Computed values

compound; space group; functional; remark; energy of mixing from FeNiAs and FeNiSb in the P-62m structure [meV/atom]
Fe3Ni3Sb2As; #174; PBEsol+SOC; "not the ground state; doubtful: it includes the strain energy of another functional's geometry"; -13.70